{"formula": "CdCa₂SrF₈", "sg": "Pmmm", "xc": "r²SCAN", "nearest-neighbour bond length d(Cd–F) [Å]": 2.33, "nearest-neighbour bond length d(Ca–F) [Å]": 2.35, "nearest-neighbour bond length d(Sr–F) [Å]": 2.44}
{"formula": "InCuY₄", "sg": "P2₁/m", "xc": "r²SCAN", "In 5p electron count per atom (filled states)": 2.6, "centre of gravity of the occupied In 5p states with respect to the Fermi energy [eV]": -1.64}
{"formula": "PuLaNIBr₂", "sg": "C2/m", "xc": "r²SCAN+rVV10", "average QTAIM charge of La [e]": 1.91, "average QTAIM charge of Pu [e]": 1.80, "average QTAIM charge of N [e]": -1.68, "average QTAIM charge of I [e]": -0.66, "average QTAIM charge of Br [e]": -0.68}
{"formula": "Al₂Fe₄Mn₂C", "sg": "P4/mmm", "xc": "r²SCAN", "absorption cross section per particle volume (C_abs/V) for a small sphere immersed in water, 400 to 700 nm [μm²/μm³]": 17, "absorption cross section per particle volume (C_abs/V) for a small sphere immersed in water, 700 to 1350 nm [μm²/μm³]": 5.6}